Calculated properties

Compound; Symmetry; Theory; Average volume per atom [Å³ per atom]
Ti2Ru2C3N; Cmmm; AM05; 9.9
BaCaIrGa; R3m; r²SCAN+SOC; 32.8